First-principles data

Q: What does r2SCAN give for an Os_Si center in zinc-blende Si₀.₅Ge₀.₅ (F4̄3m) (ordered alloy, lowest-energy configuration for each charge state) (remark: the same atoms are lower as another defect; not checked against measurements)?
A: The isotropic principal value of the elastic dipole (positive if it expands the crystal) (charge 0) is 0.2 eV.

Q: What does ωB97X-D3(BJ) give for gaseous ZrI4⁺ (doublet, cation of: zirconium tetraiodide)?
A: The Hirshfeld charge on the Zr atom is 0.45 e, the least positive Hirshfeld charge on one I atom is 0.06 e, the most positive Hirshfeld charge on one I atom is 0.21 e, the Hirshfeld spin population on the Zr atom is -0.01, the lowest Hirshfeld spin population on one I atom is 0.01 and the highest Hirshfeld spin population on one I atom is 0.50.

Task: estimate the rev-vdW-DF2 result for the elementary step CHCHCHCC* + O* → CCHCHCC* + OH* on Mo(111) (remark: this method missed its lab check).
Answer: activation barrier from the separately adsorbed reactants 0.88 eV

Q: What does r2SCAN+rVV10 + harmonic transition-state theory on rescaled r2SCAN geometries and vibrations give for Cl interstitial migration in Ir-Al compound IrAl (Pm3̄m) (remark: not checked against measurements; the real crystal is probably full of vacancies, unlike this ideal one; the small cell strains the interstitial, raising its energy; the small cell strains the saddle, raising its energy; most of the impurity would be trapped at vacancies, so a measured diffusivity would be lower)?
A: The log10 of the diffusivity in m²/s (100 °C) is -15.4, the log10 of the diffusivity in m²/s (400 °C) is -11.6, the log10 of the diffusivity in m²/s (800 °C) is -9.8, the activation energy of diffusion (Arrhenius slope at 400 °C) is 0.64 eV and the log10 of the diffusion prefactor D0 in m²/s (400 °C) is -6.8.